[ωB97X-D3(BJ)] exchange reaction GaH2(C2H5)(g) + SiH4(g) → GaH3(g) + SiH3CH2CH3(g): Ga–C bond distance (reacting bond, first reactant) = 1.97 Å, MBO of the reacting Ga–C bond in reactant 1 = 1.01, Ga Hirshfeld charge (first reactant) = 0.42 e, length of the reacting Si–H bond in the second reactant = 1.48 Å, MBO(Si–H) for the reacting bond in the second reactant = 0.96, silicon partial charge in reactant 2 (Hirshfeld scheme) = 0.29 e